First-principles data

* MgTi (Cmme): r2SCAN elongation of the equilibrium shape 1, flatness of the equilibrium shape 1.263, share of the equilibrium shape on its main form of face 26 %, mean surface energy of the equilibrium shape 1.36 J/m², formation energy of a 5 nm particle 0.241 eV per atom, sphericity of the equilibrium shape 0.93
* As4In2MgSn (I-42m): r2SCAN+rVV10 elongation of the equilibrium shape 1, flatness of the equilibrium shape 1.005, share of the equilibrium shape on its main form of face 50 %, mean surface energy of the equilibrium shape 0.76 J/m², formation energy of a 5 nm particle -0.212 eV per atom, sphericity of the equilibrium shape 0.94
* Ge3IrV12 (Pmmm): r2SCAN elongation of the equilibrium shape 1.01, flatness of the equilibrium shape 1.01, mean surface energy of the equilibrium shape 2.60 J/m², formation energy of a 5 nm particle -0.157 eV per atom, sphericity of the equilibrium shape 0.97
* KMgSb (P4/nmm): r2SCAN+rVV10 elongation of the equilibrium shape 1, flatness of the equilibrium shape 2.405, share of the equilibrium shape on its main form of face 45 %, mean surface energy of the equilibrium shape 0.39 J/m², formation energy of a 5 nm particle -0.630 eV per atom, sphericity of the equilibrium shape 0.81
* BHo5Te4 (I4): r2SCAN elongation of the equilibrium shape 1, flatness of the equilibrium shape 1.119, share of the equilibrium shape on its main form of face 38 %, mean surface energy of the equilibrium shape 0.55 J/m², formation energy of a 5 nm particle -1.207 eV per atom, sphericity of the equilibrium shape 0.84
* In2SbSe (P4/mmm): r2SCAN+rVV10 elongation of the equilibrium shape 1.18, flatness of the equilibrium shape 1, share of the equilibrium shape on its main form of face 60 %, mean surface energy of the equilibrium shape 0.47 J/m², formation energy of a 5 nm particle -0.257 eV per atom, sphericity of the equilibrium shape 0.87
* Y2O2(O2) (C2/m): r2SCAN elongation of the equilibrium shape 1.138, flatness of the equilibrium shape 1, share of the equilibrium shape on its main form of face 58 %, mean surface energy of the equilibrium shape 1.02 J/m², formation energy of a 5 nm particle -3.113 eV per atom, sphericity of the equilibrium shape 0.84
* Hf3O8Si (P-43m): r2SCAN+rVV10 elongation of the equilibrium shape 1, flatness of the equilibrium shape 1, share of the equilibrium shape on its main form of face 47 %, mean surface energy of the equilibrium shape 1.83 J/m², formation energy of a 5 nm particle -3.480 eV per atom, sphericity of the equilibrium shape 0.96
* CuGaNi3 (Pnma): r2SCAN elongation of the equilibrium shape 1.01, flatness of the equilibrium shape 1.01, mean surface energy of the equilibrium shape 1.894 J/m², formation energy of a 5 nm particle -0.021 eV per atom, sphericity of the equilibrium shape 0.92
* AgGeY (P-62m): r2SCAN elongation of the equilibrium shape 1, flatness of the equilibrium shape 1.06, mean surface energy of the equilibrium shape 1.266 J/m², formation energy of a 5 nm particle -0.514 eV per atom, sphericity of the equilibrium shape 0.95
* CrF6MnNa (P321): r2SCAN+U elongation of the equilibrium shape 1, flatness of the equilibrium shape 1.504, share of the equilibrium shape on its main form of face 53 %, mean surface energy of the equilibrium shape 0.61 J/m², formation energy of a 5 nm particle -2.982 eV per atom, sphericity of the equilibrium shape 0.91
* Al2Ta (Pnma): r2SCAN elongation of the equilibrium shape 1.08, flatness of the equilibrium shape 1.02, share of the equilibrium shape on its main form of face 47 %, mean surface energy of the equilibrium shape 1.744 J/m², formation energy of a 5 nm particle -0.083 eV per atom, sphericity of the equilibrium shape 0.90